crystal	space group	functional	sunlight absorbed by an opaque piece [%]	daylight through a 10 nm film [%]
Sr3Ta4O12	Im-3, No. 204	r2SCAN meta-GGA	47	98